First-principles data

compound	system	theory	remark	gallium-71 quadrupolar coupling C_Q [MHz]	quadrupolar asymmetry parameter η_Q
low-density a-InGaZnO4 model with ρ = 5.24 g·cm⁻³	Ga atom (neighbours O at 1.83, 1.84, 1.92 and 1.96 Å; nearest metal Zn at 3.12 Å; 1.78 Å from the defect) at an O vacancy (charge +2; the missing O was bonded to 2 Ga and 1 Zn; nearest metals Ga at 1.8 Å, Ga at 2.0 Å, Zn at 2.3 Å, Zn at 3.0 Å and Zn at 3.7 Å)	HSE06 on r2SCAN geometries	such values missed their lab check; a learned potential made the glass; includes a lasting rearrangement of the glass; the sign means little, as η is near 1	17.0	0.99